## Ho2TbRb3O6 (space group C2/m, #12)
r2SCAN results
mean Bader charge (Rb): 0.81 e
mean Bader charge (Tb): 2.12 e
mean Bader charge (Ho): 2.13 e
mean Bader charge (O): -1.46 e